- TiSiC2 in P63mc, hexagonal: MACE-MPA-0 (machine-learned potential) average volume per atom 11.6 Å3/atom
- Nb3Ru2Al7 in Fmmm, orthorhombic, -0.5% biaxial strain in the (100) plane: r2SCAN average volume per atom 15.3 Å3/atom